First-principles data

Q: What does r2SCAN+D3(BJ)-ATM give for ZrCa2O4 in Pbam, orthorhombic?
A: The hole mass (harmonic mean over directions) is 1.741 m_e.

Task: estimate the DFT (r2SCAN) result for a Cu_Ge center (next to 4 Ge, 1 Nb, 5 Si and 4 Ti) in NbTi3Ge5Si3 in P2, monoclinic (on 1 of 15 sublattice sites).
Answer: lattice constant a 4.933 Å, lattice constant b 8.479 Å, lattice constant c 5.002 Å, mean distance from the doped site to its 14 nearest neighbours 2.845 Å and change in volume per atom -0.225 %

Task: estimate the PET-MAD-S 1.6 (machine-learned potential) result for the (110) BiLa2Te surface in I4_1/amd, tetragonal (9.2 Å thick).
Answer: surface energy 0.89 J/m2

Q: What does DFT (r2SCAN) give for FeCaPN in P4/nmm, tetragonal (remark: without LO-TO splitting)?
A: The top optical phonon is 963 cm-1.

Q: What does r2SCAN+rVV10 give for Rh5Ni2 in I4/mmm?
A: The density of states within about 0.4 eV of the Fermi level is 1.282 states/eV per atom, the spin polarisation near the Fermi level is -16.51 % and the largest spin moment on one atom is 0.923 μB.

Q: What does MACE-MPA-0 (machine-learned potential) give for a neutral O interstitial in BaCuAs in P213 (24-atom cell, from the pure elements)?
A: The defect formation energy is -2.90 eV.

Q: What does GAM give for the (010) TaVO4 surface in P2_1/c, monoclinic (7.0 Å thick)?
A: The electron affinity is 5.26 eV.

Task: estimate the DFT-LDA result for As substituting for Te (site 1 of 4) in Cd7Se3Te4 in R3m (1 in 12).
Answer: calculated gap between filled and empty levels 0.000 eV